Computed values

With DFT (PBEsol), we obtain for a perfect crystal of bcc Mo (uniaxial tensile strain perpendicular to (112) at 0 K, no Poisson contraction or shear, minimal cell precluding slip, positive in tension) a normal stress (at 18% strain) of 39.9 GPa, a normal stress (at 21% strain) of 41.9 GPa, a normal stress (at 24% strain) of 43.4 GPa, a normal stress (at 27% strain) of 44.5 GPa, a normal stress (at 30% strain) of 45.1 GPa and a normal stress (at 33% strain) of 45.5 GPa.